Simulation summary

Q: What does B1WC give for cubic CaSiO3 perovskite (space group Pm-3m, #221) (+3% biaxial strain in the (110) plane) (remark: without LO-TO splitting)?
A: The top zone-centre optical mode is 733 1/cm.

Task: estimate the r²SCAN+D3(BJ) result for VO2 (space group P6_3/mmc, #194).
Answer: DOS near EF (about ±0.2 eV) 0.407 states/eV per atom, spin polarisation in the vicinity of the Fermi level -74.25 % and maximum spin magnetic moment on a single atom 0.672 μ_B

Task: estimate the PBEsol result for AlBP2 (space group Pmn21) (+1.5% uniaxial strain along [100]).
Answer: lowest zone-center optical phonon frequency (negative if imaginary) 89.62 1/cm, isotropic average of the lattice thermal conductivity tensor at 300 K 57.10 W/(m·K) and κl,avg (300 K, no isotope scattering) 57.83 W/(m·K)

Task: estimate the PBEsol result for Cu2In (space group C2/c).
Answer: mean atomic volume 14.5 Å³ per atom

Q: What does r2SCAN give for LiRhTe2 (space group R-3m)?
A: The formation enthalpy is -0.62 eV atom⁻¹.

Task: estimate the r2SCAN result for La3O4At (space group P4/mmm, #123) (remark: doubtful).
Answer: hole eff. mass (directional harmonic avg.) 2.206 m_0

Task: estimate the r2SCAN result for ordered Mg0.6Zn0.2Cd0.2 (space group Imm2, #44) (at 2 GPa).
Answer: DOS near EF (about ±0.2 eV) 0.270 states/eV per atom

Task: estimate the PBEsol result for wurtzite MgSe (space group P63mc).
Answer: isotropic average of the lattice thermal conductivity tensor at 300 K 15.65 W/(m·K), lattice thermal conductivity perpendicular to the c axis at 300 K 14.71 W/(m·K), c-axis lattice thermal conductivity at 300 K 17.55 W/(m·K) and κl,avg (300 K, no isotope scattering) 16.67 W/(m·K)

Task: estimate the PBEsol result for AlBAs2 (space group R3m) (-1% uniaxial strain along [1-100]).
Answer: lowest zone-center optical phonon frequency (negative if imaginary) 83.55 1/cm

Task: estimate the HSE06 result for Ta2WTi (space group Fm-3m, #225).
Answer: lowest zone-center optical phonon frequency (negative if imaginary) 111.2 1/cm

Q: What does HSE06 give for InNbO4 (space group P2/c, #13)?
A: The theoretical VBM–CBM gap is 4.81 eV.

Q: What does PET-OMAD-S (machine-learned potential) give for CdAlBiSe (space group R3m) (remark: without LO-TO splitting)?
A: The top zone-centre optical mode is 329 1/cm.